Calculated properties

Within harmonic transition-state theory on r2SCAN+rVV10//rev-vdW-DF2, Ru(c-CCHCHCHCH)* → Ru* + c-CCHCHCHCH* on Ru(10-15) (remark: the same calculation in rev-vdW-DF2 missed its lab check on barriers; an adsorbate's ring lies on the surface, and has nearly left its metal) is found to have a log10 k_fwd (s⁻¹) at 200 °C of 2.7, a log10 k_fwd (s⁻¹) at 300 °C of 4.5 and a log10 k_fwd (s⁻¹) at 400 °C of 5.7.
the reaction Rh(CH2CHCHCH2)(Cp)* + O* → Rh(cyclo[CCHCHCHCH])(CH2CHCHCH2)* + OH* on Rh(111) precovered with 10.2 O per nm² (A = 1.57 nm²) was studied in harmonic transition-state theory on r2SCAN+rVV10//rev-vdW-DF2 (remark: the same calculation in rev-vdW-DF2 missed its lab check on clean surfaces' barriers; an adsorbate's ring lies on the surface, and has nearly left its metal; the barrier may be too high, as the path starts above the reactants' lowest state; the slab's lower magnetic state isn't used; may be too fast, as any rise to the separated fragments isn't counted), where its log10 k_fwd (s⁻¹ per site, unit coverages) at 200 °C equals -8.6, its log10 k_fwd (s⁻¹ per site, unit coverages) at 300 °C equals -4.7 and its log10 k_fwd (s⁻¹ per site, unit coverages) at 400 °C equals -1.9.
the reaction Al(C2H5)3Cl(a) + Cu(a) → Al(C2H5)2Cl(a) + Cu(C2H5)(a) on Al/Cu-terminated (001) η2-CuAl (axis setting b < c < a) was studied in harmonic transition-state theory on r2SCAN+rVV10//rev-vdW-DF2 (remark: the same calculation in rev-vdW-DF2 missed its lab check on barriers; the saddle is only one stage's, and another may be higher; DFT didn't follow the whole path), where its log10 k_fwd (s⁻¹ per site, unit coverages) at 200 °C equals 7.0, its log10 k_fwd (s⁻¹ per site, unit coverages) at 300 °C equals 8.1, its log10 k_fwd (s⁻¹ per site, unit coverages) at 400 °C equals 8.8 and its log10 of the reverse rate constant in s⁻¹ at 300 °C, per site at unit coverages equals -1.2.
Within harmonic transition-state theory on rev-vdW-DF2, the reaction SiH3Cl* → SiH3* + Cl* on Si-terminated tetragonal MoSi2(112) precovered with 3.6 (Cp) per nm² (A = 1.65 nm²) (remark: this method missed its lab check on clean surfaces' barriers; the barrier may be too high, as the path starts above the reactants' lowest state; the layer rearranges into a higher form than its reference, and a lower one may exist; the search may have missed a lower arrangement of the layer) is found to have a log10 k_fwd (s⁻¹) at 200 °C of -1.3, a log10 k_fwd (s⁻¹) at 300 °C of 0.9, a log10 k_fwd (s⁻¹) at 400 °C of 2.5 and a log10 of the reactive sticking coefficient at 300 °C, neglecting site blocking by the layer of -12.5.
the reaction cyclo[CCCH2CH2CCCHCH]* + O* → cyclo[CCCH2CHCCCHCH]* + OH* on Ir(100) was studied in harmonic transition-state theory on rev-vdW-DF2 (remark: this method missed its lab check on barriers), where its log10 k_fwd (s⁻¹ per site, unit coverages) at 200 °C equals 2.5, its log10 k_fwd (s⁻¹ per site, unit coverages) at 300 °C equals 4.3, its log10 k_fwd (s⁻¹ per site, unit coverages) at 400 °C equals 5.6 and its log10 of the reverse rate constant in s⁻¹ at 300 °C, per site at unit coverages equals 3.5.
Within harmonic transition-state theory on optB88-vdW//rev-vdW-DF2, the reaction Al(dmap)I* → Al(dmap)* + I* on Al/Cu-terminated θ-CuAl2(101) (dmap: 1-dimethylamino-2-propoxide) (remark: the same calculation in rev-vdW-DF2 missed its lab check on barriers) is found to have a log10 k_fwd (s⁻¹) at 200 °C of 9.4, a log10 k_fwd (s⁻¹) at 300 °C of 10.0, a log10 k_fwd (s⁻¹) at 400 °C of 10.4 and a log10 of the reverse rate constant in s⁻¹ at 300 °C, per site at unit coverages of 10.5.
the reaction Co(acac)2* → Co(CH3C(O)CHC(CH2)O)(acac)* + H* on Si-terminated CoSi2(111) precovered with 4.0 CH3 per nm² (1.49 nm² cell, acac: acetylacetonate) was studied in harmonic transition-state theory on RPBE//rev-vdW-DF2 (remark: the surface itself rearranges; may be too fast, as any rise to the separated fragments isn't counted; the reactant is unbound in this method, so this means little), where its log10 k_fwd (s⁻¹) at 200 °C equals 12.0, its log10 k_fwd (s⁻¹) at 300 °C equals 12.4 and its log10 k_fwd (s⁻¹) at 400 °C equals 12.7.
the reaction HCOOH* → HCO* + OH* on Mo(321) precovered with 6.3 Br per nm² (1.11 nm² cell) was studied in harmonic transition-state theory on r2SCAN+rVV10//rev-vdW-DF2 (remark: the same calculation in rev-vdW-DF2 missed its lab check on clean surfaces' barriers), where its log10 k_fwd (s⁻¹) at 200 °C equals 10.5, its log10 k_fwd (s⁻¹) at 300 °C equals 10.9, its log10 k_fwd (s⁻¹) at 400 °C equals 11.2 and its log10 of the reverse rate constant in s⁻¹ at 300 °C, per site at unit coverages equals -4.0.
Within harmonic transition-state theory on optB88-vdW//rev-vdW-DF2, the reaction Al(iPr-amd)(C2H5)* → Al(iPr-amd)* + C2H5* on Al-terminated NiAl(100) (iPr-amd: N,N'-diisopropylacetamidinate) (remark: the same calculation in rev-vdW-DF2 missed its lab check on barriers; the barrier may be far too high, as the top wasn't joined to the reactant; no saddle, as the path falls straight to the products) is found to have a log10 k_fwd (s⁻¹) at 200 °C of 2.9, a log10 k_fwd (s⁻¹) at 300 °C of 5.0, a log10 k_fwd (s⁻¹) at 400 °C of 6.5 and a log10 of the reverse rate constant in s⁻¹ at 300 °C, per site at unit coverages of 4.2.
*AlClI2 → *AlClI + *I on Ni2Al3(10-11) (Al-terminated) was studied in harmonic transition-state theory on r2SCAN+rVV10//rev-vdW-DF2 (remark: the same calculation in rev-vdW-DF2 missed its lab check on barriers), where its log10 k_fwd (s⁻¹) at 200 °C equals 9.6, its log10 k_fwd (s⁻¹) at 300 °C equals 10.2, its log10 k_fwd (s⁻¹) at 400 °C equals 10.6, its log10 of the reverse rate constant in s⁻¹ at 300 °C, per site at unit coverages equals 9.7 and its common logarithm of the reaction probability per molecule striking the surface from the gas at 300 °C equals 0.0.
Within harmonic transition-state theory on rev-vdW-DF2, the surface reaction SiH2I2* → SiH2I* + I* on NiSi (111), Ni/Si-terminated, carrying 5.2 I per nm² beforehand (A = 1.16 nm²) (remark: this method missed its lab check on clean surfaces' barriers; it may split as it lands; the surface itself rearranges) is found to have a log10 k_fwd (s⁻¹) at 200 °C of -3.5, a log10 k_fwd (s⁻¹) at 300 °C of -0.7 and a log10 k_fwd (s⁻¹) at 400 °C of 1.2.
Within harmonic transition-state theory on optB88-vdW//rev-vdW-DF2, the dissociation of adsorbed Al(CH3CH(CH2)CH3)3F into adsorbed Al(CH3CH(CH2)CH3)2F and adsorbed CH3CH(CH2)CH3 on Al-terminated D0₂₃-ZrAl3(110) (remark: the same calculation in rev-vdW-DF2 missed its lab check on barriers) is found to have a log10 k_fwd (s⁻¹) at 200 °C of 5.9, a log10 k_fwd (s⁻¹) at 300 °C of 7.1, a log10 k_fwd (s⁻¹) at 400 °C of 8.0 and a log10 of the reverse rate constant in s⁻¹ at 300 °C, per site at unit coverages of 5.5.
the reaction Al(acac)(CH3)* → Al(acac)* + CH3* on Al/Ru-terminated RuAl(110) (acac: acetylacetonate) was studied in harmonic transition-state theory on r2SCAN+rVV10//rev-vdW-DF2 (remark: the same calculation in rev-vdW-DF2 missed its lab check on barriers; the slab's lower magnetic state isn't used), where its log10 k_fwd (s⁻¹) at 200 °C equals 7.6, its log10 k_fwd (s⁻¹) at 300 °C equals 8.9, its log10 k_fwd (s⁻¹) at 400 °C equals 9.8 and its log10 of the reverse rate constant in s⁻¹ at 300 °C, per site at unit coverages equals 11.8.
Within harmonic transition-state theory on RPBE//rev-vdW-DF2, the NiSi2(111) surface reaction Si3H8* → SiH3SiH2SiH2* + H* (Si-terminated slab, 15.6 at./nm² of preadsorbed Si) (A = 1.15 nm²) (remark: the reactant is unbound in this method, so this means little) is found to have a log10 k_fwd (s⁻¹) at 200 °C of 3.0, a log10 k_fwd (s⁻¹) at 300 °C of 4.5 and a log10 k_fwd (s⁻¹) at 400 °C of 5.6.
Within harmonic transition-state theory on RPBE//rev-vdW-DF2, the elementary step SiH2I* → SiHI* + H* on the Si-terminated (210) surface of HfSi (cell with b < c < a) (remark: the barrier may be far too high, as the path may not begin at the reactant's lowest pose) is found to have a log10 k_fwd (s⁻¹) at 200 °C of 8.8, a log10 k_fwd (s⁻¹) at 300 °C of 9.5, a log10 k_fwd (s⁻¹) at 400 °C of 10.1 and a log10 of the reverse rate constant in s⁻¹ at 300 °C, per site at unit coverages of 11.0.
the reaction Hf(CH3O)(MeCp)2(NH)* → Hf(CH3O)(MeCp)2N* + H* on Hf/N-terminated HfN(100) was studied in harmonic transition-state theory on r2SCAN+rVV10//rev-vdW-DF2 (remark: the same calculation in rev-vdW-DF2 missed its lab check on barriers), where its log10 k_fwd (s⁻¹) at 200 °C equals -2.7, its log10 k_fwd (s⁻¹) at 300 °C equals -0.1, its log10 k_fwd (s⁻¹) at 400 °C equals 1.8 and its log10 of the reverse rate constant in s⁻¹ at 300 °C, per site at unit coverages equals -3.3.